Simulation summary

Nb2W2S5Te3 (P3m1), Ta substituting for Nb (site 2 of 2), 1 in 6
functional: HSE06+D3(BJ)
average DOS within approximately ±0.4 eV of the Fermi level: 0.378 states/eV per atom

ordered Mg0.5Cd0.5S(010) surface (Pmmn), 15.9 Å thick film
functional: HSE
⟨d_NN⟩: 2.608 Å
slab thickness between the outermost nuclei: 13.48 Å
min. internuclear distance: 2.500 Å

WMoS2Te2 (Pm), sheet, 3 layers
functional: HSE
remark: doubtful
ionisation energy: 5.31 eV

Cd3Se2Te(100) surface (Imm2), 13.2 Å thick film
functional: r2SCAN+SOC
EA: 4.22 eV

Fe6Co3PtNi2 (P4/mmm)
functional: mBEEF
average DOS within approximately ±0.4 eV of the Fermi level: 0.671 states/eV per atom
spin polarization near E_F: -57.04 %
highest spin moment of any atom: 3.027 Bohr magnetons

Fe3NiN (Pm-3m)
functional: TM
average DOS within approximately ±0.4 eV of the Fermi level: 0.894 states/eV per atom
spin polarization near E_F: -57.93 %
highest spin moment of any atom: 2.442 Bohr magnetons

Ba2Au4Ga3Sn (C222), Ni_Au center (site 2 of 3), sublattice concentration 1/12
functional: r²SCAN
average DOS within approximately ±0.4 eV of the Fermi level: 0.449 states/eV per atom

Ga4As2PBi (P-42m)
functional: PET-OMat-S+D3(BJ) (machine-learned potential)
bulk elastic modulus: 60 GPa

Fe2P2O7 (iron(II) diphosphate) (C2/m)
functional: r²SCAN
highest spin moment of any atom: 3.692 Bohr magnetons

ZnSnSb2 (zinc tin antimonide) (I-42d), Cr_Sn center, sublattice concentration 1/8
functional: r²SCAN
remark: doubtful: the k-mesh, or the interpolation on it, may be too coarse
lattice parameter along the a axis: 6.326 Å
c-axis length: 12.46 Å

TaMo3Se7Te (P3m1), O_i⁰ center, simulation box of 36 atoms
functional: rVV10
remark: doubtful: the cells may differ in a second way, such as a distortion that only some of them made, so their differences needn't come from the stated change
average DOS within approximately ±0.4 eV of the Fermi level: 0.276 states/eV per atom

AuOCl (gold(III) oxide chloride) (R-3), Vac_O⁰ center, simulation box of 36 atoms
functional: HSE
mean outward NN displacement Δr around the defect: -0.103 Å
max. displacement of host atoms: 1.007 Å

TiNb2Co4Ag (C2/m)
functional: r²SCAN
net magnetic moment μ: 0.40 μ_B/atom

Na2ZnSiSe4(100) surface (I-4), 10.0 Å thick film
functional: HSE
EA: 3.11 eV

Nb4GaGe(101) surface (P4/mcc), 10.0 Å thick film
functional: r2SCAN+SOC
average DOS within approximately ±0.2 eV of the Fermi level: 0.733 states/eV per atom

ordered BaZnSi0.5Sn0.5(11-20) surface (P-6m2), 9.0 Å thick film
functional: HISS
remark: doubtful: it includes the strain energy of another functional's geometry
surface energy per unit area: 0.70 J m-2

TaCo2Ni (P4/mmm), Co_Ni⁰ center, 32-site supercell, all Δμ = 0 relative to the elemental phases
functional: GGA-PBEsol
energy of formation: 0.17 eV

Sr3AlO (Pm-3m)
functional: r²SCAN
average DOS within approximately ±0.4 eV of the Fermi level: 0.659 states/eV per atom
G_Hill: 22.40 GPa
E_Hill: 57.30 GPa
elastic stiffness c11: 58.40 GPa
elastic stiffness c12: 35.70 GPa
elastic stiffness c44: 35.21 GPa

Ca2ScPd3 (P4/mmm)
functional: r2SCAN+SOC
atomic volume: 20.3 Å³/atom

CoB (Cmcm)
functional: mBEEF
calculated band gap: 0.00 eV
observed: CoB (Pnma): band gap 0 eV (a metal, no gap)

Ca2Zn2S3O (Pmm2)
functional: MACE-MPA-0 (machine-learned potential)
remark: doubtful: the cell and its end members may not have kept one structure
ΔE_mix vs. Pmmn CaZnO2 and Pmmn CaZnS2: 93.42 meV/atom

ordered WS1.4Se0.6 (Cm), two-dimensional structure, 1 monolayer
functional: HSE06+D3(BJ)
remark: doubtful: it includes the strain energy of another functional's geometry
formation energy per atom: -0.74 eV per atom

ordered PbCdS0.5Se1.5 (P1), O_i⁰ center, 32-site supercell, all Δμ = 0 relative to the elemental phases
functional: GGA-PBEsol
energy of formation: -0.32 eV

ZrP2O7 (zirconium(IV) pyrophosphate) (Pnnm), (001) slab, 10.9 Å thick film
functional: DFT-LDA
calculated direct gap E_g,dir: 2.759 eV